Simulation summary

When K4Np3VTe8 (R-3m) is calculated with r²SCAN+rVV10, the net spin moment is 0.00 Bohr magnetons per atom.
When ScGeSbO6 (P42nm) is calculated with r2SCAN, the computed direct band gap is 2.68 eV and the computed band gap including spin-orbit coupling is 2.69 eV.